At the r2SCAN+rVV10 shifted to the HSE06 gap level, trigonal PuInPbCl$_6$ [No. 163] shows an energy at which direct absorption first reaches 1 per micrometre of 3.32 eV, a calculated optical absorption onset relative to E$_g$ of 0.24 eV, an energy at which direct absorption first reaches 10 per micrometre of 5.65 eV, an optical absorption coefficient for vertical transitions at a wavelength of 589 nm of 0.00 per μm and an ideal PCE at 0.5 μm absorber thickness (direct transitions only) of 0.9 %.
At the r²SCAN level, rhombohedral Al$_7$Au$_3$Ce [No. 167] shows an optical reflectivity R at 450 nm of 56 %, an optical reflectivity R at 550 nm of 57 %, an optical reflectivity R at 633 nm of 59 % and an optical reflectivity R at 650 nm of 58 %.
At the r2SCAN+rVV10 level, Sb-121 Moessbauer spectrometry of orthorhombic Cs$_3$SbS$_4$ (cesium thioantimonate(V)) [No. 62] shows a Sb Mössbauer isomer shift with respect to InSb of 3.01 mm/s, a Sb Mössbauer quadrupole coupling constant e²qQ of 0.94 mm/s, a V$_{zz}$ at the Sb nucleus of -2.15 ×10²¹ V/m² and a η$_Q$(Sb) of 0.77.
According to r²SCAN, PrRhIn<sub>5</sub> intermetallic [No. 123] has a mean Bader charge on praseodymium atoms of 1.23 e, a mean Bader charge on rhodium atoms of -0.99 e and a mean Bader charge on indium atoms of -0.05 e.
According to r2SCAN+rVV10 shifted to the HSE06 gap, EuGa2Br8 [C2/m] has a static index of refraction (electronic only) of 1.77, an optical dielectric constant of 3.14, a refractive index at 589 nm of 1.81, a Δn (long-wavelength limit) of 0.060, a refractive-index anisotropy at 589 nm of 0.078 and an energy at which direct absorption first reaches 1 per micrometre of 2.71 eV.
According to r2SCAN+rVV10, monoclinic C$_6$H$_6$AgNO$_2$ [No. 14] has an average atomic basin volume of silver from Bader analysis of 20.5 Å³, an average atomic basin volume of carbon from Bader analysis of 8.3 Å³, an average atomic basin volume of oxygen from Bader analysis of 14.5 Å³, an average atomic basin volume of nitrogen from Bader analysis of 18.2 Å³ and an average atomic basin volume of hydrogen from Bader analysis of 6.1 Å³.
According to r²SCAN, tetragonal Sn$_2$AlY$_2$ [No. 127] has a shortest Sn–Sn bond length of 2.86 Å, a closest Al–Sn contact distance of 2.88 Å and a closest Y–Sn contact distance of 3.03 Å.
According to r²SCAN, orthorhombic In$_4$AgPdSr$_2$ [No. 38] has a free-carrier plasma energy without interband screening of 4.24 eV, a minimum unscreened plasma energy over polarizations of 3.95 eV, a lowest plasmon frequency of 11.06 eV, a plasmonic figure of merit −ε′/ε″ at 633 nm of 0.06, a solar absorptivity of the opaque material of 39 % and a visible light transmission (VLT) through a 10 nm film of 24 %.